Computed values

Compound  Functional  Remark  Result
an adatom of Zr on free-standing monolayer h-BN  hybrid DFT (HSE06)  not checked against measurements  formation energy when neutral (from hcp Zr) 5.01 eV
Mo on W's site in free-standing monolayer WSe2 (2H) under 2% biaxial tension  rev-vdW-DF2  a lower bound, as the guest's own compounds aren't counted; not checked against measurements  formation energy when neutral (W-rich, with Mo from bcc Mo) -0.39 eV; formation energy when neutral (Se-rich, with Mo from bcc Mo) -1.84 eV
CO_Se in free-standing monolayer 1T-PtSe2  r2SCAN+rVV10  depends on the cell's size; a lower bound, as the guest's own compounds aren't counted; not checked against measurements  formation energy when neutral (Pt-rich, with C from graphite and O from O2 gas) -0.16 eV; formation energy when neutral (Se-rich, with C from graphite and O from O2 gas) 0.37 eV